InGaZnO4 (R3m) with Pb on 25% of the In sites (3.1×10²¹ cm⁻³), crystal with Ga and Zn in separate layers, periodic array of neutral dopants, at the undoped r2SCAN lattice, no spin-orbit coupling | LAK on r²SCAN geometries (remark: not checked against measurements; its carriers are neither clearly free nor bound) | calculated Pb s in-gap level position (majority spin, mean) relative to the valence band maximum 1.67 eV | calculated bottom of the majority-spin Pb s level in the gap above the valence band edge 0.81 eV | calculated maximum energy of the majority-spin Pb s-derived gap states above the VBM 1.94 eV | occupancy of the majority-spin in-gap Pb s level 81 % | share on Pb of the majority-spin Pb s level in the gap 36 %